When RbTmSe2 [R-3m, rhombohedral] is calculated with PBEsol+SOC, the calculated E_g is 0.00 eV.
When Mn3N2 [I4/mmm, tetragonal] (uniaxial strain ∥ [001]: +3%, transverse dimensions constant) is calculated with DFT-PBEsol (remark: not the ground state), the calculated E_g is 0.00 eV.
When PbSnTe2 [Pmm2, orthorhombic] is calculated with DFT-PBEsol (remark: doubtful: the gap is so narrow that the bands may be crossed or inverted), the calculated E_g is 0.04 eV.
When Pr2Zr2O5S2 [I4/mmm, tetragonal] (pressurized to 5 GPa) is calculated with DFT-r2SCAN (remark: doubtful: the gap is so narrow that the bands may be crossed or inverted), the calculated E_g is 0.10 eV.
We ran DFT-r2SCAN on Sc4BiSe3 [Cmmm, orthorhombic] and found that its calculated E_g is 0.00 eV.
We ran r²SCAN+rVV10 on rutile SnO2 [P42/mnm, tetragonal] (-0.8% uniaxial strain parallel to [110]) and found that its calculated E_g is 1.86 eV. In experiments on unstrained SnO2 (tetragonal, P42/mnm), the band gap is 3.6 eV.
We ran DFT-HSE06 on Au4Mn2Li3 [C2/m, monoclinic] and found that its calculated E_g is 0.00 eV.
When Ni3CuSn3 [Cm, monoclinic] is calculated with HSE12s, the calculated E_g is 0.00 eV.
We ran DFT-PBEsol on Ge5SSe2Te2 [R-3m, rhombohedral] (pressurized to 1 GPa) and found that its calculated E_g is 0.00 eV.
When Sr2PtCoSi2 [P-4m2, tetragonal] is calculated with WC, the calculated E_g is 0.00 eV.
We ran B3PW91 on Pb4H6Cl10Si4 [P-1, triclinic] (-2.4% uniaxial strain parallel to [100]) and found that its calculated E_g is 3.32 eV.
When Ta3Nb4 [R3m, rhombohedral] (at the lattice parameters of Ta3Mo4) is calculated with DFT (LDA), the calculated E_g is 0.00 eV.